DFT results

## the reaction Rh(EtCp)(cod)* → Rh(cyclo[CCH2CH2CHCHCH2CH2CH])(EtCp)* + H* on Rh(211) precovered with 7.9 NH per nm², 1.78 nm² cell, cod: 1,5-cyclooctadiene
RPBE//rev-vdW-DF2 results
remark: any barrier to entering the layer is left out
energy of the transition state relative to the gas-phase reactant: 1.67 eV

## RuCl4(a) → RuCl3(a) + Cl(a) on the Ru(0001) surface with a preadsorbed boron density of 23.6 atoms/nm², slab cell with a surface area of 1.02 nm²
rev-vdW-DF2 results
remark: this method missed its lab check on clean surfaces' barriers; the layer has a lower arrangement that the search missed; the barrier may be far too high, as the path may not begin at the reactant's lowest pose; the layer rearranges into a higher form than its reference, and a lower one may exist; the search may have missed a lower arrangement of the layer
energy of the transition state relative to the gas-phase reactant: -4.12 eV
energy of the transition state less that on the clean surface, both relative to the gas: 1.79 eV

## HCOOH(ad) → HCOO(ad) + H(ad) on EtCp/Ir(211) (EtCp precoverage 1.6 × 10¹⁴ cm⁻²), slab cell with a surface area of 1.82 nm²
RPBE//rev-vdW-DF2 results
remark: any barrier to entering the layer is left out
energy of the transition state relative to the gas-phase reactant: -0.25 eV

## N2H4(ads) → 2 NH2(ads) on Mo(321) with 10.8 preadsorbed F atoms per nm², slab cell with a surface area of 1.11 nm²
r2SCAN+rVV10//rev-vdW-DF2 results
remark: the same calculation in rev-vdW-DF2 missed its lab check on clean surfaces' barriers; any barrier to entering the layer is left out
energy of the transition state relative to the gas-phase reactant: -0.60 eV